Computed values

We ran DFT (r2SCAN) on tin-119 Mössbauer spectra of Au4Al2Sn in R-3m and found that its Sn isomer shift relative to CaSnO3 or SnO2 is 2.37 mm/s.
When tin-119 Mössbauer spectra of Ca2Au3Zn4Sn in P-4m2 is calculated with DFT (r2SCAN), the Sn isomer shift relative to CaSnO3 or SnO2 is 1.92 mm/s, the nuclear quadrupole splitting of Sn is 0.99 mm/s, the Vzz at the Sn nucleus is -12.0 ×10²¹ V/m² and the electric field gradient asymmetry η at the tin nucleus is 0.00.
When tin-119 Mössbauer spectra of RhSn4 in Ccce is calculated with DFT (r2SCAN), the Sn isomer shift relative to CaSnO3 or SnO2 is 2.28 mm/s, the nuclear quadrupole splitting of Sn is -0.99 mm/s, the Vzz at the Sn nucleus is 11.0 ×10²¹ V/m² and the electric field gradient asymmetry η at the tin nucleus is 0.73.
When the 119Sn Mössbauer spectrum of SrSnGeBr6 in P42nm is calculated with r2SCAN+rVV10, the Sn isomer shift relative to CaSnO3 or SnO2 is 4.21 mm/s, the nuclear quadrupole splitting of Sn is 0.17 mm/s, the Vzz at the Sn nucleus is -2.06 ×10²¹ V/m² and the electric field gradient asymmetry η at the tin nucleus is 0.11.
We ran DFT (r2SCAN) on the 119Sn Mössbauer spectrum of YAgInSn in Pmmm and found that its Sn isomer shift relative to CaSnO3 or SnO2 is 2.12 mm/s, its nuclear quadrupole splitting of Sn is -1.96 mm/s, its Vzz at the Sn nucleus is 23.3 ×10²¹ V/m² and its electric field gradient asymmetry η at the tin nucleus is 0.30.
When tin-119 Mössbauer spectra of Ca4SnSb in P4/mmm is calculated with DFT (r2SCAN), the Sn isomer shift relative to CaSnO3 or SnO2 is 1.74 mm/s, the nuclear quadrupole splitting of Sn is -0.14 mm/s, the Vzz at the Sn nucleus is 1.72 ×10²¹ V/m² and the electric field gradient asymmetry η at the tin nucleus is 0.00.
When tin-119 Mössbauer spectra of C12H18FeO6Sn in P-1 is calculated with r2SCAN+rVV10, the Sn isomer shift relative to CaSnO3 or SnO2 is 1.67 mm/s, the nuclear quadrupole splitting of Sn is 2.68 mm/s, the Vzz at the Sn nucleus is -30.4 ×10²¹ V/m² and the electric field gradient asymmetry η at the tin nucleus is 0.63.
When the 119Sn Mössbauer spectrum of YIrSn in P-62m is calculated with DFT (r2SCAN), the Sn isomer shift relative to CaSnO3 or SnO2 is 1.62 mm/s, the nuclear quadrupole splitting of Sn is 0.30 mm/s, the Vzz at the Sn nucleus is -3.40 ×10²¹ V/m² and the electric field gradient asymmetry η at the tin nucleus is 0.70.
When the 119Sn Mössbauer spectrum of BeSnP2 in I-42d is calculated with DFT (r2SCAN), the Sn isomer shift relative to CaSnO3 or SnO2 is 1.63 mm/s, the nuclear quadrupole splitting of Sn is -0.12 mm/s, the Vzz at the Sn nucleus is 1.45 ×10²¹ V/m² and the electric field gradient asymmetry η at the tin nucleus is 0.00.
When tin-119 Mössbauer spectra of Na6SnO5 in I4mm is calculated with DFT (r2SCAN), the Sn isomer shift relative to CaSnO3 or SnO2 is 0.43 mm/s, the nuclear quadrupole splitting of Sn is -0.38 mm/s, the Vzz at the Sn nucleus is 4.64 ×10²¹ V/m² and the electric field gradient asymmetry η at the tin nucleus is 0.00.
We ran r2SCAN+rVV10 on tin-119 Mössbauer spectra of Sr3Pb3SnS8 in R-3m and found that its Sn isomer shift relative to CaSnO3 or SnO2 is 1.07 mm/s, its nuclear quadrupole splitting of Sn is 0.09 mm/s, its Vzz at the Sn nucleus is -1.03 ×10²¹ V/m² and its electric field gradient asymmetry η at the tin nucleus is 0.00.
When tin-119 Mössbauer spectra of Li2PbSnI6 in R3 is calculated with r2SCAN+rVV10, the Sn isomer shift relative to CaSnO3 or SnO2 is 4.01 mm/s, the nuclear quadrupole splitting of Sn is 0.01 mm/s, the Vzz at the Sn nucleus is -0.176 ×10²¹ V/m² and the electric field gradient asymmetry η at the tin nucleus is 0.00.